- theta-TaN, Ir-for-Ta substitution (Ir_{Ta}), 1 in 18: HSE06 substitution energy 5.01 eV
- Al₃Pt [#62], (1 0 0) surface plane, 3.4 Å film: mBEEF work function 4.76 eV
- Fe₄Mn [#2]: PBEsol magnetic moment 1.84 μB per atom
- LaBiO4, (001) film, about 10 Å thick (on the ordered crystal's own axes): HLE16 ionization energy 7.45 eV
- LiCrSe2 [R-3m], (11-20) surface, 14.6 Å film: PBEsol surface energy 0.87 J/m²
- Ag₁₂Cu₂Zn [#71]: vdW-DF3-opt1 (remark: doubtful: it includes the strain energy of another functional's geometry) energy of mixing from CuAg4 and ZnAg4 in the Immm structure -3.454 meV/atom
- Hf4Se5Te3 [Pm], sheet, 2 layers: TM density of states within about 0.2 eV of the Fermi level 0.089 states/eV per atom
- Ta₂CuO₆ [#2], (0 0 1) surface plane, 5.9 Å film: r2SCAN+SOC (remark: not the ground state) magnetic moment 0.11 μB per atom
- Co₇Ge [#25], neutral Co-on-Ge antisite (Co_{Ge}), 32-atom cell: SOGGA density of states within about 0.4 eV of the Fermi level 1.081 states/eV per atom, spin polarisation near the Fermi level -56.35 %, net spin moment of the cell 43.6 μB, largest spin moment on one atom 1.638 μB
- IrLaCa₂ [#62], (0 0 1) surface plane, 9.8 Å film: PBEsol surface energy 0.82 J/m²
- ordered Ga₀.₇₅Al₀.₂₅As [#25], neutral As-on-Al antisite (As_{Al}), 32-atom cell, from the pure elements: AM05 (remark: doubtful: it includes the strain energy of another functional's geometry) formation energy 2.29 eV
- MoTi₃C₃N [#160], O-for-C substitution (O_{C}) (site 1 of 3), 1 in 12: PBEsol substitution energy -3.23 eV
- ordered Zr₀.₅Ti₀.₅As [#186]: PET-MAD-S 1.6 (machine-learned potential) lowest optical phonon at the zone centre (negative if imaginary) 94.90 cm⁻¹
- Al₄Co₅Fe [#123], (1 1 0) surface plane, 4.0 Å film: r2SCAN density of states within about 0.2 eV of the Fermi level 0.595 states/eV per atom, spin polarisation near the Fermi level -33.77 %, largest spin moment on one atom 3.067 μB
- PtIrBaO₆ [#149]: PBEsol (remark: doubtful; without LO-TO splitting) highest zone-center phonon 652 cm⁻¹
- Ga₂ScY₂ [#127], Hg-for-Ga substitution (Hg_{Ga}), 1 in 12: r2SCAN lattice constant a 7.513 Å, lattice constant c 4.258 Å, mean distance from the doped site to its nearest neighbour 2.700 Å, change in volume per atom 0.849 %